First-principles data

- α-caesium antimony chloride (No. 164): r2SCAN+rVV10 cesium phonon band centre 45 1/cm, antimony phonon band centre 125 1/cm, chlorine phonon band centre 127 1/cm
- AgCuGeSe3 (Cc): r²SCAN phonon band center 137 1/cm, Debye temperature from the mean phonon frequency 262 K, width of the largest phonon bandgap 22 1/cm, ZPVE 25.4 meV per atom, specific heat at constant volume at 298 K 0.297 J/g·K
- Sr2Ti2As2OF2 (I4/mmm): r²SCAN strontium phonon band centre 129 1/cm, titanium phonon band centre 218 1/cm, arsenic phonon band centre 153 1/cm, oxygen phonon band centre 421 1/cm, fluorine phonon band centre 258 1/cm
- Mg2Cr3VS8 (No. 166): r²SCAN magnesium phonon band centre 264 1/cm, chromium phonon band centre 231 1/cm, vanadium phonon band centre 213 1/cm, sulfur phonon band centre 260 1/cm
- MnFeF5·2H2O (No. 74): r2SCAN+U manganese phonon band centre 195 1/cm, iron phonon band centre 279 1/cm, oxygen phonon band centre 378 1/cm, hydrogen phonon band centre 1672 1/cm, fluorine phonon band centre 275 1/cm
- CuPSe (No. 62): r²SCAN phonon band center 195 1/cm, Debye temperature from the mean phonon frequency 374 K, width of the largest phonon bandgap 0 1/cm, ZPVE 36.2 meV per atom, specific heat at constant volume at 298 K 0.395 J/g·K
- Rb2Li2GeO4 (No. 2): r²SCAN rubidium phonon band centre 85 1/cm, lithium phonon band centre 443 1/cm, germanium phonon band centre 289 1/cm, oxygen phonon band centre 402 1/cm
- ordered BeSe0.5S0.5 (No. 122): r²SCAN beryllium phonon band centre 494 1/cm, selenium phonon band centre 177 1/cm, sulfur phonon band centre 291 1/cm
- ordered Mg0.75Cd0.25O (No. 65): r²SCAN magnesium phonon band centre 310 1/cm, cadmium phonon band centre 157 1/cm, oxygen phonon band centre 403 1/cm
- Mg7FeSi4O16 (No. 2): r2SCAN+U magnesium phonon band centre 321 1/cm, iron phonon band centre 214 1/cm, silicon phonon band centre 593 1/cm, oxygen phonon band centre 503 1/cm
- Hf5Ge4 (Pnma): r²SCAN hafnium phonon band centre 122 1/cm, germanium phonon band centre 189 1/cm
- NpI3 (neptunium(III) iodide) (No. 63): r2SCAN+rVV10 neptunium phonon band centre 76 1/cm, iodine phonon band centre 85 1/cm
- Cu3TaTe3Se (No. 160): r2SCAN+rVV10 copper phonon band centre 137 1/cm, tantalum phonon band centre 150 1/cm, tellurium phonon band centre 125 1/cm, selenium phonon band centre 163 1/cm
- AgZnAsS3 (No. 9): r²SCAN silver phonon band centre 66 1/cm, zinc phonon band centre 138 1/cm, arsenic phonon band centre 168 1/cm, sulfur phonon band centre 244 1/cm
- Al2SiS (No. 122): r²SCAN aluminum phonon band centre 275 1/cm, silicon phonon band centre 313 1/cm, sulfur phonon band centre 245 1/cm
- Sr5Ir3O12 (No. 189): r²SCAN phonon band center 319 1/cm, Debye temperature from the mean phonon frequency 612 K, width of the largest phonon bandgap 40 1/cm, ZPVE 59.3 meV per atom, specific heat at constant volume at 298 K 0.331 J/g·K